Task: estimate the CCSD(T)//PBE0-D3(BJ) result for the gas-phase reaction MoO2Cl2(OH2) → MoO2Cl2 + H2O.
Answer: bond dissociation enthalpy at 298 K 35.6 kJ/mol